First-principles data

CuPt-ordered Ga0.5Al0.5As (R3m, No. 160); PBE0@PBE; calculated lowest direct bandgap: 2.237 eV
orthorhombic SnGe4Si (Imm2, No. 44); DFT-HSE06; calculated lowest direct bandgap: 0.547 eV
GeSi2O6 (C222), -0.5% uniaxial strain along [100]; DFT-PBE; calculated lowest direct bandgap: 4.812 eV
trigonal Cd2Zn2S3Se (P3m1, No. 156), at the lattice parameters of Mg2Zn2S3Se; HSEsol; calculated lowest direct bandgap: 1.721 eV
rutile ZnF2 (P42/mnm, No. 136); HSE06@PBE; calculated lowest direct bandgap: 6.099 eV [measured: band gap = 7.0 eV]
t-ZrO2, (110) in-plane biaxial strain of +1.5%; GW (G₀W₀@PBE); calculated lowest direct bandgap: 5.518 eV [measured: ZrO2 (tetragonal, P42/nmc): smallest direct gap = 5.87 eV (film, nanostructure, 5 nm layers in Al2O3 nanolaminate, Al2O3 absorption subtracted, optical transmission and reflection)]
monoclinic lutetium niobium oxide LuNbO4 (P2/c, No. 13), (001) in-plane biaxial strain of +1.5%; HSE06@PBE; calculated lowest direct bandgap: 5.714 eV
GeSnO3 (Pm-3m); DFT-PBEsol; calculated lowest direct bandgap: 2.392 eV